{"compound": "parallel bilayer of CdI2-type ZnBr2 on ZrSe2 in AbC CaB stacking", "system": "registry given bottom first, anions in caps, strained to a shared lattice constant a", "method": "rev-vdW-DF2", "remark": "not checked against measurements", "electrostatic potential step Δφ across the slab (vacuum above minus below) [mV]": 137.6}
{"compound": "a bilayer of boron phosphide on MoSSe (Se-Mo-S from the bottom) in AbA Ba stacking", "system": "sites lettered from the bottom, anions in capitals, strained to a common lattice", "method": "optB86b-vdW", "remark": "not checked against measurements", "electrostatic potential step Δφ across the slab (vacuum above minus below) [mV]": -611.2, "rigid-layer shear (C) mode frequency [1/cm]": 12.3, "LB mode frequency (rigid-layer approximation) [1/cm]": 54.1}